[PET-MAD-S 1.6 (machine-learned potential)] ordered Si₀.₅Ge₀.₂Sn₀.₃ (Imm2): formation energy = 0.1 eV/atom
[rev-vdW-DF2] RhMnSe₄ (C2/m): formation energy = -0.4 eV/atom
[MACE-MPA-0 (machine-learned potential)] WAsS₅ (C2/c): formation energy = -0.1 eV/atom
[OFR2] MnAu₄In₃ (I4/mmm) (remark: doubtful: it includes the strain energy of another functional's geometry): formation energy = -0.1 eV/atom
[PET-OMat-S (machine-learned potential)] Ni₂SiSe₄ (Fd-3m): formation energy = -0.2 eV/atom
[PBEsol] VFe₂Al (P4/mmm): formation energy = -0.4 eV/atom
[PET-OMat-S+D3(BJ) (machine-learned potential)] Mg₇S₂Se₂Te₃ (R3m): formation energy = -1.1 eV/atom
[PBEsol] Ti₆CuGa₂ (P-62m): formation energy = -0.3 eV/atom
[r2SCAN] Fe₄Co₂PdNi (Amm2) (remark: doubtful: it relaxed to a cell whose proportions differ from the given one's by over 8%): formation energy = -0.1 eV/atom
[r2SCAN] WAu4 (I4/m): formation energy = 0.4 eV/atom
[PBEsol] Sc₄ZrLi₅ (P4/mmm): formation energy = 0.3 eV/atom
[r2SCAN+D3(BJ)] C₁₄H₁₂F₄At₂N₂ (P2₁/c): formation energy = -0.3 eV/atom